{"formula": "monoclinic Sc5AsSe5", "sg": "C2/m", "xc": "N12", "computed energy gap [eV]": 0.0}
{"formula": "La2TiIr4Ge3", "sg": "C222", "case": "Mn substituting for Ir (site 1 of 3), 1 in 12", "xc": "DFT-HSE06", "density of states within about 0.4 eV of the Fermi energy [states/eV per atom]": 0.508, "spin polarisation in the vicinity of the Fermi level [%]": -1.57, "M_tot per cell [μB]": 3.451, "maximum site-projected spin moment [μB]": 4.078}
{"formula": "LaSAt", "sg": "R-3m", "case": "Cl substituting for S, 1 in 8", "xc": "rVV10", "substitutional energy [eV]": 0.6}
{"formula": "Sb3AsTe3", "sg": "C2/m", "case": "neutral Sb-on-As antisite, 42-atom cell", "xc": "r²SCAN+D3(BJ)", "density of states within about 0.4 eV of the Fermi energy [states/eV per atom]": 0.167}
{"formula": "Cd2ZnSSe2", "sg": "P3m1", "xc": "DFT-r2SCAN", "computed energy gap [eV]": 1.3}
{"formula": "tetragonal K2CdGeSe4", "sg": "I-42m", "xc": "DFT-HSE06", "average electron effective mass [m0]": 0.47}
{"formula": "tetragonal Au4InSnSb2 (100) surface", "sg": "I4/mmm", "case": "5.6 Å film", "xc": "optB88-vdW", "remark": "doubtful: it includes the strain energy of another functional's geometry", "specific surface energy [J m⁻²]": 0.5}
{"formula": "Ni3Ti-type TiPd3", "case": "substitutional As on the Ti site (As_Ti) (site 2 of 2), 1 in 12", "xc": "DFT-PBEsol", "density of states within about 0.4 eV of the Fermi energy [states/eV per atom]": 0.419}
{"formula": "cubic Mn2CoGa", "sg": "F-43m", "case": "substitutional Ti on the Co site (Ti_Co), 25% Ti", "xc": "DFT-PBEsol", "remark": "doubtful", "density of states within about 0.4 eV of the Fermi energy [states/eV per atom]": 0.865, "spin polarisation in the vicinity of the Fermi level [%]": 23.32, "M_tot per cell [μB]": 5.507, "maximum site-projected spin moment [μB]": 2.224}
{"formula": "1T-niobium disulfide", "sg": "P-3m1", "xc": "r²SCAN+D3(BJ)-ATM", "density of states within about 0.4 eV of the Fermi energy [states/eV per atom]": 0.524}
{"formula": "monoclinic MgPb4S4Se", "sg": "C2/m", "xc": "r²SCAN+SOC", "average electron effective mass [m0]": 0.24}
{"formula": "Bi2Te", "sg": "P-3m1", "case": "Sb substituting for Bi (site 2 of 3), 1 in 24", "xc": "DFT (LDA)", "computed energy gap between occupied and unoccupied states [eV]": 0.000}